zinc-blende ZnS (space group F-43m), under biaxial strain of -1% in the (111) plane | LDA | energy relative to the unstrained structure: 2.030 meV/atom | average in-plane normal stress (+ tensile, − compressive): -1.764 GPa
monoclinic TaWTiN3 (space group Cm), [010] axis strained uniaxially by +1% | PBE | energy relative to the unstrained structure: 1.574 meV/atom | uniaxial stress (+ tensile, − compressive): 5.263 GPa
hcp elemental ruthenium, +3.38% shear, axes [0001] and [1-100] | EAM (force field) (remark: without LO-TO splitting) | maximum zone-center phonon frequency (no LO-TO splitting): 316 1/cm
orthorhombic SnSi2Ge3 (space group Imm2) | GLLB-SC | hole eff. mass (directional harmonic avg.): 0.113 m0